Computed values

Formula & Case & Theory & Remark & (-1/+1) CTL below the CBM [eV] \\
\hline
N on O's site in amorphous InGaZnO4 (cooled at 3 K/ps) & at an O site originally bonded to Ga at 1.89 Å, Ga at 1.89 Å, Ga at 1.92 Å & HSE06 (relaxed in HSE06) & a learned potential made the glass; not checked against measurements, and a related check on crystals missed; the RPA puts such levels lower in energy; one site in one model; includes a lasting rearrangement of the glass & 0.83 \\